First-principles data

According to RPBE at r²SCAN's lattice, the F_i–C_i complex in diamond cubic Si (Fd-3m) (charge -1, Cs symmetry, local vibrational mode: the 2nd highest of 3 found about its light atoms) (remark: further local modes may be missing) has a harmonic mode frequency ω (64-site supercell, Brillouin zone sampled at one point) of 900 cm⁻¹.